Q: What does DFT-r2SCAN give for BaIrNiSi2 (I-4m2)?
A: The density of states within about 0.4 eV of the Fermi level is 0.504 states/eV per atom.

Q: What does DFT-HSE06 give for Hg substituting for Ag in CaAg2S2 (P-3m1) (1 in 18)?
A: The calculated widest gap near the Fermi level is 0.832 eV, the calculated gap between filled and empty levels is 0.316 eV, the net spin moment of the cell is 1 μB and the largest spin moment on one atom is 0.227 μB.